Calculated properties

orthorhombic Sr3AsSb (Pmmn) was studied in r2SCAN meta-GGA, where its mean electron effective mass equals 0.50 electron masses.

Within DFT (PBEsol), YScIn2N4 (P21/m) is found to have a mean electron effective mass of 0.16 electron masses.

monoclinic HfZrTiS3Se3 (Cm) was studied in BEEF-vdW (remark: doubtful: the gap is so narrow that the bands may be inverted), where its mean electron effective mass equals 0.74 electron masses.

Within HLE17, orthorhombic ordered BaSe0.25Te0.75 (Cmmm) (remark: doubtful) is found to have a mean electron effective mass of 0.49 electron masses.

Within HSE06+D3, a free-standing 2D crystal of rhombohedral MgSnSi2O6 (R3) (1 layer) is found to have a mean electron effective mass of 1.03 electron masses.

Within HSE06 hybrid DFT, orthorhombic Mg2Cd2SeTe3 (Amm2) is found to have a mean electron effective mass of 0.16 electron masses.

Within r2SCAN meta-GGA, monoclinic ordered In0.6Al0.4P (C2) (remark: doubtful) is found to have a mean electron effective mass of 0.36 electron masses.

A sheet of MnS2O6F2 (P-3) (2 layers) was studied in r²SCAN+rVV10 (remark: doubtful), where its mean electron effective mass equals 8.05 electron masses.

Within HSE06 hybrid DFT, willemite (Zn2SiO4) is found to have a mean electron effective mass of 0.39 electron masses.

Within DFT-LDA, tetragonal Ag3AsS4 (I-42m) is found to have a mean electron effective mass of 0.10 electron masses.

Within N12, CsRbLa2O4 (P-6m2) is found to have a mean electron effective mass of 0.68 electron masses.

orthorhombic Ba2MgBi2 (Cmc21) was studied in r²SCAN+D4+SOC, where its mean electron effective mass equals 0.11 electron masses.

tetragonal RbK2NbO4 (I-42m) was studied in HISS, where its mean electron effective mass equals 0.60 electron masses.

monoclinic Fr4Na3AgS4 (C2/m) was studied in r2SCAN meta-GGA, where its mean electron effective mass equals 0.32 electron masses.

Within MS1, Ag4Ta3NbO12 (Im-3m) is found to have a mean electron effective mass of 0.42 electron masses.

Within r2SCAN meta-GGA, triclinic Cu4Cd2Si2Te5S3 (P1) is found to have a mean electron effective mass of 0.17 electron masses.